Computed values

| formula | symmetry | case | functional | result |
|---|---|---|---|---|
| Mg-Sc-Cu compound Mg2Sc2Cu | I4/mmm | uniaxial [100] strain of -1.5% | PBEsol | average DOS within approximately ±0.2 eV of the Fermi level 0.904 states/eV per atom |
| nickel palladium zinc arsenide (NiPdZn2As2) | P-4m2 | uniaxial [100] strain of +1.5% | WC | theoretical band gap 0.00 eV |